In1 P1
functional: revPBE
optical permittivity ε_opt: 11.8
measured: electronic permittivity = 9.6 (cubic)